First-principles data

We ran r2SCAN meta-GGA on the point defect Mg_{Bi} in LaBi2O4I (P4/mmm, #123) (1 in 8) and found that its lattice constant a is 3.982 angstrom, its c is 10.11 angstrom, its mean distance between the dopant and its 4 nearest neighbours is 2.075 angstrom and its volume change per atom is 1.952 %. We ran r2SCAN+D3(BJ) on the (001) surface of Mg5TiIr6 (Immm) (6.5 Å film) and found that its E_vac − EF is 4.4 eV. When Sr6AsP2At3 (C2/m, #12) is calculated with DFT (PBEsol), the volume per atom is 35 Å^3/atom. When the neutral point defect V_{Sr} in Sr2Pt3InGe4 (P-4m2, #115) (30-atom cell, from the pure elements) is calculated with r2SCAN+SOC (remark: doubtful: it includes the strain energy of another functional's geometry), the E_f is 3.8 eV. We ran SOGGA on the (10-10) face of CaAg2In (P6_3/mmc, #194) (8.2 Å film) and found that its DOS within ~0.2 eV of EF is 0.593 states/eV per atom. We ran HSE06 hybrid DFT on Sc2Pt4AlGe (Amm2, #38) and found that its calculated band-gap energy is 0.0 eV. We ran r2SCAN meta-GGA on the neutral point defect Ni_{Ru} in RuNiCuAl3 (P3m1, #156) (36-atom cell) and found that its average outward relaxation of the first-neighbor shell around the defect is -0.013 angstrom and its max. displacement of host atoms is 0.044 angstrom. When the point defect Ti_{Nb} in NbSe2Cl2 (P-1, #2) (1 in 6) is calculated with r2SCAN+D3(BJ), the lattice constant a is 6.339 angstrom, the length of lattice vector b is 6.562 angstrom, the c is 7.222 angstrom, the mean distance between the dopant and its 9 nearest neighbours is 2.655 angstrom and the volume change per atom is -0.358 %. We ran AM05 on the (010) face of BaCuBiSe3 (P2_1/m, #11) (8.3 Å film) and found that its electron affinity is 2.9 eV. We ran r2SCAN+D3(BJ) on a 2D form of HfSn2S4Se2 (C2/m, #12) (1 layer) and found that its cleavage energy Ecl is 0.3 J m-2. When Cd4SnS4Se (R3m) is calculated with PET-OMat-S (machine-learned potential), the C44 is 29.72 GPa, the ν_VRH is 0.299, the longitudinal wave velocity of the polycrystalline aggregate is 4.156 km/s, the transverse elastic wave velocity in the polycrystal is 2.227 km/s and the Debye temperature from elastic constants is 263.4 K. When the (11-20) face of PrAlH6 (R-3m, #166) (6.3 Å film) is calculated with HSE06 hybrid DFT, the net magnetic moment μ is 0.2 μB/atom. When the (010) face of Mg6S5Se (C2/m, #12) (16.6 Å film) is calculated with HSE06 hybrid DFT, the calculated band-gap energy is 2.6 eV. When a sheet of Mg2MnCl6 is calculated with r2SCAN+rVV10, the electron affinity is 3.8 eV. When PtNiCuRu (Imm2, #44) is calculated with rVV10 (remark: doubtful), the DOS within ~0.4 eV of EF is 1.366 states/eV per atom. When InBi3Te4 (I4/mmm, #139) is calculated with DFT (PBEsol), the compression modulus is 50 GPa. When the (010) face of Rb2PdO2 (Cmc2_1, #36) (16.8 Å film) is calculated with WC, the electron affinity is 0.5 eV. When Cu3AgZn2Si2Te8 (C2, #5) is calculated with DFT (PBEsol), the volume per atom is 27 Å^3/atom. When the point defect Ag_{Ni} in Ni4CuIn (F-43m, #216) (1 in 16) is calculated with DFT (PBEsol) (remark: not the ground state; doubtful), the DOS within ~0.4 eV of EF is 0.993 states/eV per atom. When the (001) face of Y2FeC2 (C2/m, #12) (11.3 Å film) is calculated with r2SCAN meta-GGA, the average distance from each atom to its closest neighbor is 2.043 angstrom, the slab thickness between the outermost nuclei is 9.894 angstrom and the shortest interatomic distance d_min is 1.771 angstrom. When the point defect Cd_{Cr} in CrRh3 (Pm-3m, #221) (1 in 8) is calculated with SevenNet-0 (machine-learned potential), the ΔE_sub is 0.5 eV. We ran PET-MAD-S 1.6 (machine-learned potential) on TaNb2Ge2 (P4/mbm, #127) and found that its formation energy from the elements is -0.5 eV per atom. When the (010) face of NaHClBr (Cm, #8) (8.8 Å film) is calculated with DFT-LDA, the calculated band-gap energy is 4.4 eV. When the (110) surface of Cs2InCrI6 (Fm-3m) (8.3 Å film) is calculated with HISS (remark: not the ground state), the net magnetic moment μ is 0.3 μB/atom. We ran r2SCAN meta-GGA on Sr substituting for K in KGeTe3 (P-1) (1 in 6) and found that its calculated largest spacing between adjacent energy levels near the Fermi level is 0.806 eV and its calculated energy separation between the highest filled and lowest empty states is 0.000 eV. We ran PET-OMat-S (machine-learned potential) on Co4AlSi3Ge4 (I-42m, #121) and found that its shear modulus (VRH average) is 46.81 GPa, its polycrystalline Young's modulus (Hill) is 125.4 GPa, its largest normal-mode wavenumber at the simulation cell's Brillouin-zone center is 330.1 cm⁻¹, its excess enthalpy over a mechanical mixture of P4/nmm CoSiGe and P4/nmm CoAlGe is -8.718 meV/atom, its ν_VRH is 0.340 and its longitudinal wave velocity of the polycrystalline aggregate is 5.576 km/s. When the (010) surface of ZrCuGa (Pnma) (6.2 Å film) is calculated with r2SCAN meta-GGA, the DOS within ~0.2 eV of EF is 0.878 states/eV per atom. When the (001) face of SrGa2Al (Pnma, #62) (5.7 Å film) is calculated with r2SCAN+SOC (remark: doubtful: it includes the strain energy of another functional's geometry), the γ_surf is 0.8 J m-2. When a thin (0001)-oriented layer of Au2Ag3 (about 12 Å thick ({111} on the underlying cubic axes), with Cu for the outermost Ag) is calculated with HSE06 hybrid DFT, the DOS within ~0.2 eV of EF is 0.254 states/eV per atom. We ran HSE06+BSE on a 2D form of AsSBr (P2_1/m, #11) (1 layer) and found that its Eb^exc of the direct-exciton ground state is 0.796 eV and its optical gap (lowest bright exciton) is 1.834 eV. When ScHfAg4 (P4/mmm, #123) is calculated with DFT (PBEsol), the volume per atom is 18 Å^3/atom. We ran HSE06 hybrid DFT on the point defect S_{O} (6-fold site) in Sr6ZrO8 (Fm-3m, #225) (3.12% S) and found that its calculated largest spacing between adjacent energy levels near the Fermi level is 5.018 eV and its calculated energy separation between the highest filled and lowest empty states is 5.018 eV.